First-principles data

According to HSE06 on r²SCAN geometries, a Ga atom (bonded to 4 O; 3.16 Å from the defect) at interstitial H (charge +1; as a hydroxyl; nearest metals In at 2.6 Å, Ga at 2.8 Å, In at 2.8 Å, Ga at 3.0 Å and Ga at 3.0 Å) in amorphous In-Ga oxide (In:Ga = 1:1) (remark: such values missed their lab check; a learned potential made the glass) has a ⁷¹Ga quadrupole coupling C_Q (eQV_zz/h) of 20.4 MHz.

According to r2SCAN meta-GGA, O at the Cu(111)/TiN(111) coincidence interface with N-terminated TiN (1 solute per 0.66 nm², 4:3 surface unit cell match, twist angle 30°, TiN strain -2.4% and -2.4%) (remark: not checked against measurements; an idealized interface, with no sites tried inside the TiN) has a solute binding energy at the most stable site relative to an interstitial site in bulk Cu, negative if bound of -0.40 eV.

At the rev-vdW-DF2 level, CH2CHC* → CHCHC* + H* on Al/Sc-terminated Al3Sc(111) (remark: not checked against measurements) shows an energy change of the surface reaction, each species adsorbed on its own of -0.19 eV.

At the rev-vdW-DF2//r²SCAN+rVV10 level, the reaction Hf(hfac)4* → Hf vacancy + Hf(hfac)4(g) at a top Hf atom (originally bonded to 6 F) on glassy HfOF2 (surface unit cell of 1.39 nm²) (remark: not checked against measurements; a state may be metastable; crowded by its periodic images; one site of one small amorphous model) shows an energy required for desorption of the etch product of 1.21 eV.